Q: What does PBE0-D3(BJ)/SMD//B3LYP-D4 give for Si(GeH<sub>3</sub>)<sub>3</sub>-GeH<sub>3</sub> Si-Ge bond oxidation by peracetic acid (PAA) with HF in water, cluster model of SiGe (3 additional explicit water molecules, 1 M preassociated etchant, single-step oxidation) (remark: this method missed its lab check)?
A: The Gibbs free energy of the reactant complex relative to the separated reactants at 25 °C is 19.1 kJ/mol, the transition-state Gibbs free energy relative to separated reactants, Si-O and Ge-O formation, Si-Ge and O-O cleavage and 3 H transfers at 25 °C is 117.1 kJ/mol and the ΔG<sub>PC</sub> relative to isolated reactants (T = 25 °C) is -368.3 kJ/mol.

Task: estimate the LC-ωPBE-D3(BJ)/SMD//B3LYP-D4 result for the aqueous cleavage of the B-O bond of [BF3-OSiH3]⁻ (a cluster model of borosilicate glass) by water (3 further explicit waters, in pure water, direct path with no adduct) (remark: this method missed its lab check).
Answer: Gibbs free energy of the reactant complex relative to the separated reactants at 25 °C 18.8 kJ/mol, Gibbs energy of the transition state relative to the separated reactants (B-O forms and B-O breaks, 25 °C) 171.0 kJ/mol and ΔG<sub>PC</sub> relative to isolated reactants (T = 25 °C) 27.4 kJ/mol

Task: estimate the r2SCAN-D4/SMD//B3LYP-D4 result for aqueous Si-Ge scission with HF as the etching species (SiH<sub>2</sub>(GeH<sub>3</sub>)-GeH<sub>3</sub> cluster for SiGe) (microsolvated by 2 extra waters, 1 mol/L etchant, associative route) (remark: this method missed its lab check).
Answer: Gibbs free energy of the reactant complex relative to the separated reactants at 25 °C 27.3 kJ/mol, free energy of activation from the separated reactants to the first transition state at 25 °C (Si–F bond formation with 2 hydrogen transfers) 100.3 kJ/mol, free energy of the adduct intermediate relative to the isolated reactants at 25 °C 93.9 kJ/mol, Gibbs free energy of TS2 (Si–Ge bond cleavage with H transfer) relative to the separated reactants at 25 °C 100.2 kJ/mol and ΔG<sub>PC</sub> relative to isolated reactants (T = 25 °C) -26.1 kJ/mol

Task: estimate the ωB97M-V/C-PCM//B3LYP-D4 result for the aqueous cleavage of the Ti-N bond of TiF3-NH2 (a cluster model of the oxidised surface of a nitride of Ti) by OH⁻ (3 further explicit waters, etchant at 1 mol/L, hydrolysis) (remark: this method missed its lab check; includes the metal's uptake of water; the metal may hold too few waters).
Answer: Gibbs free energy of the reactant complex relative to the separated reactants at 25 °C -162.4 kJ/mol, ΔG(separated reactants → TS) at 25 °C for Ti–N rupture -139.8 kJ/mol and ΔG<sub>PC</sub> relative to isolated reactants (T = 25 °C) -152.7 kJ/mol

Task: estimate the PBE0-D3(BJ)/SMD//B3LYP-D4 result for HF<sub>2</sub>⁻-induced cleavage of the Si-C bond of Si(OH)<sub>3</sub>-CH<sub>2</sub>F in water (cluster model of an as-deposited or plasma-treated low-k film) (microsolvated by 3 extra waters, 1 mol/L etchant, associative route) (remark: this method missed its lab check).
Answer: Gibbs free energy of the reactant complex relative to the separated reactants at 25 °C 5.2 kJ/mol, Gibbs energy of activation for TS1 measured from the separated reactants (Si-F formation and H transfer, 25 °C) 41.9 kJ/mol, free energy of the adduct intermediate relative to the isolated reactants at 25 °C 30.9 kJ/mol, ΔG<sub>TS2</sub> relative to the free reactants (Si-C breaking with H transfer, T = 25 °C) 138.8 kJ/mol and ΔG<sub>PC</sub> relative to isolated reactants (T = 25 °C) -107.4 kJ/mol

Task: estimate the r2SCAN-D4/SMD//B3LYP-D4 result for the aqueous cleavage of the Si-N bond of Si(NH2)2(OH)-NHSiH3 (a cluster model of silicon nitride) by F⁻ (4 further explicit waters, etchant at 1 mol/L, associative path) (remark: this method missed its lab check).
Answer: Gibbs free energy of the reactant complex relative to the separated reactants at 25 °C 3.2 kJ/mol, G(TS1) − G(separated reactants) for Si–F formation at 25 °C 40.5 kJ/mol, free-energy difference at 25 °C (first intermediate, an adduct, minus separated reactants) 19.5 kJ/mol, ΔG(separated reactants → TS2) at 25 °C (H transfer) 47.6 kJ/mol, ΔG(separated reactants → adduct Int2) at 25 °C 46.3 kJ/mol and ΔG<sub>PC</sub> relative to isolated reactants (T = 25 °C) -5.8 kJ/mol

Task: estimate the PBE0-D3(BJ)/SMD//B3LYP-D4 result for the cleavage of the Si–N bond of the silicon nitride cluster model Si(NH<sub>2</sub>)<sub>2</sub>(OH)-NHSiH<sub>3</sub> by HF in aqueous solution (microsolvated by 6 extra waters, 1 mol/L etchant, associative route) (remark: this method missed its lab check).
Answer: Gibbs free energy of the reactant complex relative to the separated reactants at 25 °C -12.2 kJ/mol, G(TS1) − G(separated reactants) for Si–O formation at 25 °C 20.7 kJ/mol, free-energy difference at 25 °C (first intermediate, an adduct, minus separated reactants) 0.3 kJ/mol, ΔG(separated reactants → TS2) at 25 °C (H transfer) -1.2 kJ/mol, ΔG(separated reactants → adduct Int2) at 25 °C -8.4 kJ/mol and free energy of the H-transfer transition state TS3 relative to the isolated reactants at 25 °C -3.9 kJ/mol

Q: What does PBE0-D3(BJ)/SMD//B3LYP-D4 give for the combined H<sub>3</sub>PO<sub>4</sub> and H<sub>3</sub>O⁺ cleavage of the Si-O bond of Si(CH<sub>3</sub>)<sub>3</sub>-OSi(OH)<sub>3</sub>, a cluster model of a silylated oxide or low-k film, in water (1 M pre-complexed etchant, +3 explicit H2O, direct reaction, no adduct formed) (remark: this method missed its lab check)?
A: The Gibbs free energy of the reactant complex relative to the separated reactants at 25 °C is 20.3 kJ/mol and the ΔG<sub>PC</sub> relative to isolated reactants (T = 25 °C) is 7.9 kJ/mol.

Q: What does r2SCAN-D4/SMD//B3LYP-D4 give for the Si–O bond-breaking reaction of HF with the titanium silicate cluster Si(OH)<sub>3</sub>-OTi(OH)<sub>3</sub> in water (microsolvated by 3 extra waters, 1 mol/L etchant, associative route) (remark: this method missed its lab check; includes the metal's uptake of water; the metal may hold too few waters; forms with a further bridge, which can be much lower, were left out)?
A: The Gibbs free energy of the reactant complex relative to the separated reactants at 25 °C is -13.7 kJ/mol, the G(TS1) − G(separated reactants) for Si–F formation at 25 °C is 24.5 kJ/mol, the free energy of the adduct intermediate relative to the isolated reactants at 25 °C is 0.5 kJ/mol and the ΔG<sub>TS2</sub> relative to the free reactants (Si-O breaking, T = 25 °C) is 28.8 kJ/mol.

Q: What does PBE0-D3(BJ)/SMD//B3LYP-D4 give for the wet-etch step in which aqueous HF<sub>2</sub>⁻ breaks the In-N bond of the InN cluster model In(OH)<sub>2</sub>(H<sub>2</sub>O)-NHIn(OH)<sub>2</sub>(H<sub>2</sub>O) (3 additional explicit water molecules, 1 M etchant, pathway in which the metal first binds the incoming group) (remark: this method missed its lab check; includes the metal's uptake of water; the metal may hold too few waters; forms with a further bridge, which can be much lower, were left out)?
A: The Gibbs free energy of the reactant complex relative to the separated reactants at 25 °C is -33.5 kJ/mol, the ΔG of TS2 vs. separated reactants (In–F formation, 25 °C) is -22.9 kJ/mol and the G(TS3, In-N breaking) − ΣG(isolated reactants) at 25 °C is 9.5 kJ/mol.

Task: estimate the LC-ωPBE-D3(BJ)/SMD//B3LYP-D4 result for the Si-N bond-breaking reaction in wet etching of silicon nitride by aqueous H<sub>3</sub>PO<sub>4</sub> plus H<sub>3</sub>O⁺ (cluster model Si(NH<sub>2</sub>)(OH)<sub>2</sub>-NHSiH<sub>3</sub>) (with 3 extra water molecules treated explicitly, 1 mol L⁻¹ preassembled etchant, via an associative pathway) (remark: this method missed its lab check).
Answer: Gibbs free energy of the reactant complex relative to the separated reactants at 25 °C -32.1 kJ/mol, G(TS1) − G(separated reactants) for Si–O formation at 25 °C -14.0 kJ/mol, free-energy difference at 25 °C (first intermediate, an adduct, minus separated reactants) -41.5 kJ/mol, ΔG(separated reactants → TS2) at 25 °C (H transfer) -29.1 kJ/mol, ΔG(separated reactants → adduct Int2) at 25 °C -55.5 kJ/mol and G(TS3, Si-N breaking) − ΣG(isolated reactants) at 25 °C -34.6 kJ/mol

Task: estimate the ωB97M-V/C-PCM//B3LYP-D4 result for the aqueous oxidation of the Si-H bond of Si-H on the dimer of a nine-atom cage cut from Si(100) and capped with H (a cluster model of silicon) by H2O2 with F⁻ (3 further explicit waters, etchant at 1 mol/L, its parts already together, multistep oxidation) (remark: this method missed its lab check).
Answer: Gibbs free energy of the reactant complex relative to the separated reactants at 25 °C 24.8 kJ/mol, free energy of activation from the separated reactants to the first transition state at 25 °C (Si–O bond formation with 2 hydrogen transfers) 77.1 kJ/mol, free energy of the adduct intermediate relative to the isolated reactants at 25 °C 68.0 kJ/mol, Gibbs free energy change from the separate reactants to transition state 2 (O–H bond formation, Si–H and O–O bond rupture, H transfer) at 25 °C 126.6 kJ/mol and ΔG<sub>PC</sub> relative to isolated reactants (T = 25 °C) -380.0 kJ/mol

Task: estimate the ωB97M-V/SMD//B3LYP-D4 result for the aqueous cleavage of the Si-Si bond of SiH(OH)-Si on an edge of a ten-atom cage cut from silicon and capped with H, as on a (100) face (a cluster model of silicon) by NH2O⁻ (3 further explicit waters, etchant at 1 mol/L, associative path) (remark: this method missed its lab check).
Answer: Gibbs free energy of the reactant complex relative to the separated reactants at 25 °C -24.0 kJ/mol, Gibbs energy of activation for TS1 measured from the separated reactants (Si-O formation and H transfer, 25 °C) 18.7 kJ/mol, free-energy difference at 25 °C (first intermediate, an adduct, minus separated reactants) -19.4 kJ/mol, ΔG(separated reactants → TS2) for Si–Si bond cleavage at 25 °C -11.9 kJ/mol, G(INT2) − G(separated reactants) at 25 °C (bond broken, new group on the center) -19.0 kJ/mol and free energy of the H-transfer transition state TS3 relative to the isolated reactants at 25 °C -2.8 kJ/mol

Q: What does r2SCAN-D4/SMD//B3LYP-D4 give for Si-O bond breaking by HF in the water-solvated Si(CH<sub>3</sub>)(OH)<sub>2</sub>-OSiH<sub>3</sub> cluster model of a low-permittivity organosilicate (microsolvated by 6 extra waters, 1 mol/L etchant, associative route) (remark: this method missed its lab check)?
A: The Gibbs free energy of the reactant complex relative to the separated reactants at 25 °C is 8.9 kJ/mol, the G(TS1) − G(separated reactants) for Si–F formation at 25 °C is 54.6 kJ/mol, the free energy of the adduct intermediate relative to the isolated reactants at 25 °C is 42.1 kJ/mol, the Gibbs free energy of TS2 (Si–O bond cleavage with H transfer) relative to the separated reactants at 25 °C is 48.3 kJ/mol and the ΔG<sub>PC</sub> relative to isolated reactants (T = 25 °C) is 8.1 kJ/mol.

Q: What does PBE0-D3(BJ)/SMD//B3LYP-D4 give for the aqueous cleavage of the Sn-O bond of Sn(OH)3-OSn(OH)2CH3 (a cluster model of a tin-oxo resist) by acid hydrolysis with H3O⁺ (with 3 extra water molecules treated explicitly, 1 mol L⁻¹ etchant, via hydrolysis) (remark: this method missed its lab check; includes the metal's uptake of water; the metal may hold too few waters; forms with a further bridge, which can be much lower, were left out)?
A: The Gibbs free energy of the reactant complex relative to the separated reactants at 25 °C is -44.6 kJ/mol, the ΔG(separated reactants → TS) at 25 °C for Sn–O rupture is -22.7 kJ/mol and the ΔG<sub>PC</sub> relative to isolated reactants (T = 25 °C) is -39.9 kJ/mol.

Q: What does r2SCAN-D4/SMD//B3LYP-D4 give for the aqueous cleavage of the Sc-O bond of Sc(OH)2(H2O)-OSc(OH)2(H2O) (a cluster model of Sc2O3) by HCl (3 further explicit waters, etchant at 1 mol/L, its parts already together, a path on which the metal first binds the new group) (remark: this method missed its lab check; includes the metal's uptake of water; the metal may hold too few waters; forms with a further bridge, which can be much lower, were left out)?
A: The Gibbs free energy of the reactant complex relative to the separated reactants at 25 °C is -115.7 kJ/mol, the G<sub>rel</sub> of the intermediate after coordination of a new non-water ligand to the metal and before bond cleavage (25 °C, reference: separated reactants) is -123.4 kJ/mol, the ΔG<sub>TS2</sub> relative to the free reactants (Sc-O breaking, T = 25 °C) is -83.9 kJ/mol and the ΔG<sub>PC</sub> relative to isolated reactants (T = 25 °C) is -92.5 kJ/mol.

Q: What does r2SCAN-D4/SMD//B3LYP-D4 give for the aqueous oxidation of the Si-Si bond of SiH-Si under the dimer of a nine-atom cage cut from Si(100) and capped with H (a cluster model of silicon) by peracetic acid (3 further explicit waters, etchant at 1 mol/L, multistep oxidation) (remark: this method missed its lab check)?
A: The Gibbs free energy of the reactant complex relative to the separated reactants at 25 °C is 23.1 kJ/mol, the Gibbs energy of the uncleaved intermediate referenced to infinitely separated reactants at 25 °C is 69.4 kJ/mol, the TS2 free energy at 25 °C referenced to infinitely separated reactants (Si-O bond making, Si-Si and O-O bond breaking) is 65.4 kJ/mol and the ΔG<sub>PC</sub> relative to isolated reactants (T = 25 °C) is -437.6 kJ/mol.

Task: estimate the PBE0-D3(BJ)/SMD//B3LYP-D4 result for Si-N bond breaking by H2O (aqueous, Si3N4 cluster model SiF<sub>3</sub>-N(SiH<sub>3</sub>)<sub>2</sub>) (extra explicit H2O: 4, medium: pure water, mechanism: associative) (remark: this method missed its lab check).
Answer: Gibbs free energy of the reactant complex relative to the separated reactants at 25 °C 30.1 kJ/mol, free-energy difference at 25 °C (first intermediate, an adduct, minus separated reactants) 5.4 kJ/mol, ΔG(separated reactants → TS2) at 25 °C (H transfer) 5.4 kJ/mol, ΔG(separated reactants → adduct Int2) at 25 °C 6.2 kJ/mol, free energy of the H-transfer transition state TS3 relative to the isolated reactants at 25 °C 29.7 kJ/mol and Gibbs free energy change for forming the third intermediate (adduct) from the isolated reactants at 25 °C 9.6 kJ/mol

Q: What does LC-ωPBE-D3(BJ)/SMD//B3LYP-D4 give for the cleavage of the Si–N bond of the silicon nitride cluster model SiF<sub>3</sub>-N(SiH<sub>3</sub>)<sub>2</sub> by H<sub>3</sub>PO<sub>4</sub> in aqueous solution (no additional explicit waters, 1 M etchant, associative pathway) (remark: this method missed its lab check)?
A: The Gibbs free energy of the reactant complex relative to the separated reactants at 25 °C is 28.0 kJ/mol, the G(TS1) − G(separated reactants) for Si–O formation at 25 °C is 31.2 kJ/mol, the free-energy difference at 25 °C (first intermediate, an adduct, minus separated reactants) is 21.8 kJ/mol, the ΔG(separated reactants → TS2) at 25 °C (H transfer) is 35.0 kJ/mol, the ΔG(separated reactants → adduct Int2) at 25 °C is 9.0 kJ/mol and the G(TS3, Si-N breaking) − ΣG(isolated reactants) at 25 °C is 26.6 kJ/mol.

Task: estimate the ωB97M-V/C-PCM//B3LYP-D4 result for the aqueous cleavage of the Si-C bond of SiF3-C≡CH (a cluster model of a low-k film, as made or after a plasma) by water (extra explicit H2O: 3, medium: pure water, mechanism: associative) (remark: this method missed its lab check).
Answer: Gibbs free energy of the reactant complex relative to the separated reactants at 25 °C 31.1 kJ/mol, free-energy difference at 25 °C (first intermediate, an adduct, minus separated reactants) 12.5 kJ/mol, ΔG(separated reactants → adduct Int2) at 25 °C 15.1 kJ/mol, Gibbs energy of the third transition state relative to the separated reactants (Si-C breaks and 2 H transfers, 25 °C) 88.1 kJ/mol and ΔG<sub>PC</sub> relative to isolated reactants (T = 25 °C) -40.1 kJ/mol

Task: estimate the LC-ωPBE-D3(BJ)/SMD//B3LYP-D4 result for the aqueous cleavage of the Si-N bond of SiH(OH)2-NHSiH3 (a cluster model of silicon nitride) by H3PO4 with H3O⁺ (3 further explicit waters, etchant at 1 mol/L, its parts already together, associative path) (remark: this method missed its lab check).
Answer: Gibbs free energy of the reactant complex relative to the separated reactants at 25 °C 17.2 kJ/mol, Gibbs energy of activation for TS1 measured from the separated reactants (Si-O formation and H transfer, 25 °C) 17.3 kJ/mol, free energy of the adduct intermediate relative to the isolated reactants at 25 °C 0.7 kJ/mol, ΔG<sub>TS2</sub> relative to the free reactants (Si-N breaking, T = 25 °C) 12.2 kJ/mol and ΔG<sub>PC</sub> relative to isolated reactants (T = 25 °C) -49.8 kJ/mol

Task: estimate the ωB97M-V/C-PCM//B3LYP-D4 result for the wet-etch step in which aqueous HF<sub>2</sub>⁻ breaks the Mo-O bond of the MoO<sub>3</sub> cluster model MoO<sub>2</sub>(OH)-OMoO<sub>2</sub>OH (3 additional explicit water molecules, 1 M etchant, pathway in which the metal first binds the incoming group) (remark: this method missed its lab check; includes the metal's uptake of water; the metal may hold too few waters; forms with a further bridge, which can be much lower, were left out).
Answer: Gibbs free energy of the reactant complex relative to the separated reactants at 25 °C -42.6 kJ/mol, ΔG of the first intermediate (bond unbroken, new non-aqua ligand on the metal) vs. separated reactants at 25 °C -50.0 kJ/mol and G(TS3, Mo-O breaking) − ΣG(isolated reactants) at 25 °C -42.2 kJ/mol

Task: estimate the r2SCAN-D4/SMD//B3LYP-D4 result for the aqueous ScCl<sub>2</sub>(H<sub>2</sub>O)-NHSc(OH)<sub>2</sub>(H<sub>2</sub>O) + HF + H<sub>3</sub>O⁺ reaction (Sc–N cleavage, ScN cluster model) (3 additional explicit water molecules, 1 M preassociated etchant, incoming ligand binds to the metal first) (remark: this method missed its lab check; includes the metal's uptake of water; the metal may hold too few waters; forms with a further bridge, which can be much lower, were left out).
Answer: Gibbs free energy of the reactant complex relative to the separated reactants at 25 °C -154.3 kJ/mol, G(TS1) − G(separated reactants) for Sc–F formation at 25 °C -123.4 kJ/mol, G<sub>rel</sub> of the intermediate after coordination of a new non-water ligand to the metal and before bond cleavage (25 °C, reference: separated reactants) -182.9 kJ/mol and ΔG<sub>PC</sub> relative to isolated reactants (T = 25 °C) -257.2 kJ/mol

Q: What does r2SCAN-D4/SMD//B3LYP-D4 give for HF<sub>2</sub>⁻-mediated Si–N bond breaking in the SiF<sub>3</sub>-NHSi(NH<sub>2</sub>)<sub>3</sub> cluster model of silicon nitride in water (microsolvated by 3 extra waters, 1 mol/L etchant, associative route) (remark: this method missed its lab check)?
A: The Gibbs free energy of the reactant complex relative to the separated reactants at 25 °C is 13.1 kJ/mol, the G(TS1) − G(separated reactants) for Si–F formation at 25 °C is 25.2 kJ/mol, the free-energy difference at 25 °C (first intermediate, an adduct, minus separated reactants) is -50.4 kJ/mol, the ΔG of TS2 vs. separated reactants (Si–F formation, 25 °C) is -17.2 kJ/mol, the ΔG(separated reactants → adduct Int2) at 25 °C is -51.6 kJ/mol and the free energy of the H-transfer transition state TS3 relative to the isolated reactants at 25 °C is -38.5 kJ/mol.